Computed values

Within AM05, substitutional Cd on the Al site in cubic Laves phase CaAl2 (sublattice concentration 1/32) (remark: doubtful: it includes the strain energy of another functional's geometry) is found to have a substitutional energy of 0.28 eV. Within DFT-PBE, substitutional Mo on the W site in TiWCS (P-6m2) (sublattice concentration 1/8) (remark: doubtful: it includes the strain energy of another functional's geometry) is found to have a substitutional energy of -0.50 eV. Within DFT-PBEsol, Mn substituting for Ni in NiTi2 (Fm-3m) (1 in 8) is found to have a substitutional energy of 0.09 eV. Within optB88-vdW, P substituting for S (next to 3 Mo) in WMoS2Se2 (P3m1) (under -1.5% of biaxial strain in the (0001) plane, 1 in 8) (remark: doubtful: it includes the strain energy of another functional's geometry) is found to have a substitutional energy of 2.10 eV. Sb substituting for Ti in TiMoS3Te (P3m1) (1 in 4) was studied in MACE-MPA-0 (machine-learned potential) (remark: doubtful: it includes the strain energy of another functional's geometry), where its substitutional energy equals 3.12 eV. Substitutional Ga on the Si site (site 3 of 5) in PbSi5C6 (Cm) (sublattice concentration 1/10) was studied in RPBE (remark: doubtful: it includes the strain energy of another functional's geometry), where its substitutional energy equals 1.74 eV. Substitutional O on the N site (next to 4 Si) in ordered Ge0.5Si2.5N4 (R-3m) (sublattice concentration 1/16) was studied in DFT-PBE (remark: doubtful: it includes the strain energy of another functional's geometry), where its substitutional energy equals -0.37 eV. Within DFT-PBEsol, substitutional Cl on the Se site in PbSnSSe (Pmm2) (sublattice concentration 1/8) (remark: doubtful: it includes the strain energy of another functional's geometry) is found to have a substitutional energy of -0.22 eV. Substitutional Ta on the W site in ordered W0.5Mo0.5SeTe (P-6m2) (sublattice concentration 1/4) was studied in PET-OMAD-S (machine-learned potential) (remark: doubtful: it includes the strain energy of another functional's geometry), where its substitutional energy equals -1.25 eV. B substituting for C in NbC (I4/mmm) (under +1.6% of biaxial strain in the (001) plane, 1 in 16) was studied in DFT-PBE, where its substitutional energy equals 0.07 eV. Substitutional Ge on the Al site (site 3 of 4) in TiTaAl4 (Amm2) (sublattice concentration 1/24) was studied in DFT-PBE, where its substitutional energy equals 0.48 eV. Sb substituting for Si in 3C-SiC (F-43m) (1 in 16) was studied in LAK (remark: doubtful: it includes the strain energy of another functional's geometry), where its substitutional energy equals 4.79 eV.